Simulation summary

| Compound | Symmetry | Case | Method | [0 0 1] migration barrier [eV] |
|---|---|---|---|---|
| Si3N4 | P63/m | Sb migration by the interstitial mechanism, β-phase, charge +1 | DFT (r2SCAN) | 0.09 |